{"compound": "cubic CdPtLi2", "space_group": "F-43m, no. 216", "method": "r²SCAN, from the optical spectrum", "Drude plasma energy ħω_p [eV]": 6.16}
{"compound": "orthorhombic CdAgCa", "space_group": "Pnma, no. 62", "method": "r²SCAN, from the optical spectrum", "Drude plasma energy ħω_p [eV]": 4.75}
{"compound": "LuAu3", "space_group": "Pmmn", "method": "r²SCAN+rVV10, from the optical spectrum", "Drude plasma energy ħω_p [eV]": 5.45}
{"compound": "rhombohedral Li2BC", "space_group": "R3m, no. 160", "method": "r²SCAN+rVV10, from the optical spectrum", "Drude plasma energy ħω_p [eV]": 5.26}
{"compound": "tetragonal Pd2BaSb2", "space_group": "I4/mmm, no. 139", "method": "r²SCAN+rVV10, from the optical spectrum", "Drude plasma energy ħω_p [eV]": 4.94}
{"compound": "orthorhombic CoVB3", "space_group": "Cmcm, no. 63", "method": "r²SCAN, from the optical spectrum", "Drude plasma energy ħω_p [eV]": 3.60}
{"compound": "hexagonal Pt2LuSi", "space_group": "P63/mmc, no. 194", "system": "wavelength: 633, thickness: 10", "method": "PBEsol, from the optical spectrum", "Drude plasma energy ħω_p [eV]": 4.80}
{"compound": "rhombohedral BiCs2Se6", "space_group": "R-3, no. 148", "method": "r²SCAN+rVV10, from the optical spectrum", "Drude plasma energy ħω_p [eV]": 2.01}
{"compound": "hexagonal PbAgSr", "space_group": "P63/mmc, no. 194", "system": "wavelength: 633, thickness: 10", "method": "r²SCAN+rVV10, from the optical spectrum", "Drude plasma energy ħω_p [eV]": 4.37}
{"compound": "Pb5Zn8S8", "space_group": "P3m1", "method": "r²SCAN, from the optical spectrum", "Drude plasma energy ħω_p [eV]": 3.15}
{"compound": "tetragonal In5Sr9", "space_group": "P4/mmm, no. 123", "system": "wavelength: 555, thickness: 10", "method": "PBEsol, from the optical spectrum", "Drude plasma energy ħω_p [eV]": 3.54}
{"compound": "LuSe3", "space_group": "P4/nmm", "method": "r²SCAN+rVV10, from the optical spectrum", "Drude plasma energy ħω_p [eV]": 6.66}
{"compound": "orthorhombic In3Mg2Li", "space_group": "Pmma, no. 51", "method": "r²SCAN, from the optical spectrum", "Drude plasma energy ħω_p [eV]": 6.69}
{"compound": "monoclinic Zr2YS4", "space_group": "C2/m, no. 12", "method": "r²SCAN, from the optical spectrum", "Drude plasma energy ħω_p [eV]": 4.53}
{"compound": "YNbCo4B4", "space_group": "P4/mmm", "method": "r²SCAN, from the optical spectrum", "Drude plasma energy ħω_p [eV]": 3.84}
{"compound": "tetragonal Th3Si2", "space_group": "P4/mbm, no. 127", "method": "r²SCAN, from the optical spectrum", "Drude plasma energy ħω_p [eV]": 3.27}
{"compound": "hexagonal NiScP", "space_group": "P-6m2, no. 187", "method": "r²SCAN, from the optical spectrum", "Drude plasma energy ħω_p [eV]": 4.42}
{"compound": "LuOsSi", "space_group": "Pnma", "method": "r²SCAN, from the optical spectrum", "Drude plasma energy ħω_p [eV]": 3.21}
{"compound": "trigonal Zr2S", "space_group": "P-3m1, no. 164", "method": "r²SCAN+rVV10, from the optical spectrum", "Drude plasma energy ħω_p [eV]": 3.09}
{"compound": "rhombohedral InSb2Te", "space_group": "R-3m, no. 166", "system": "wavelength: 532, thickness: 10", "method": "PBE, from the optical spectrum", "Drude plasma energy ħω_p [eV]": 8.16}
{"compound": "CaZnIn", "space_group": "P63/mmc", "method": "r²SCAN, from the optical spectrum", "Drude plasma energy ħω_p [eV]": 5.55}
{"compound": "hexagonal Sn3Ba", "space_group": "P63/mmc, no. 194", "method": "r²SCAN+rVV10, from the optical spectrum", "Drude plasma energy ħω_p [eV]": 5.32}
{"compound": "trigonal Ti2Si2N5", "space_group": "P-3m1, no. 164", "method": "r²SCAN+rVV10, from the optical spectrum", "Drude plasma energy ħω_p [eV]": 3.19}
{"compound": "cubic GaNiLi2", "space_group": "F-43m, no. 216", "method": "r²SCAN, from the optical spectrum", "Drude plasma energy ħω_p [eV]": 6.93}
{"compound": "orthorhombic Ru2BaGe2", "space_group": "Fddd, no. 70", "method": "r²SCAN, from the optical spectrum", "Drude plasma energy ħω_p [eV]": 1.72}
{"compound": "orthorhombic BiK", "space_group": "Imma, no. 74", "method": "r²SCAN, from the optical spectrum", "Drude plasma energy ħω_p [eV]": 3.05}
{"compound": "NaBaSb6", "space_group": "Fm-3m", "system": "wavelength: 633, thickness: 10", "method": "PBEsol, from the optical spectrum", "Drude plasma energy ħω_p [eV]": 6.59}
{"compound": "LuPdZn", "space_group": "Pnma", "method": "r²SCAN+rVV10, from the optical spectrum", "Drude plasma energy ħω_p [eV]": 4.43}
{"compound": "orthorhombic ZnMgCa", "space_group": "Pnma, no. 62", "system": "wavelength: 350, thickness: 10", "method": "PBEsol, from the optical spectrum", "Drude plasma energy ħω_p [eV]": 4.40}
{"compound": "trigonal Li3NaN", "space_group": "P3m1, no. 156", "method": "r²SCAN+rVV10, from the optical spectrum", "Drude plasma energy ħω_p [eV]": 3.10}
{"compound": "trigonal Tl6Hg2Ba", "space_group": "P-31m, no. 162", "system": "wavelength: 633, thickness: 10", "method": "r²SCAN, from the optical spectrum", "Drude plasma energy ħω_p [eV]": 4.93}
{"compound": "Sr2Mg15Hg2", "space_group": "R-3m", "method": "r²SCAN, from the optical spectrum", "Drude plasma energy ħω_p [eV]": 3.82}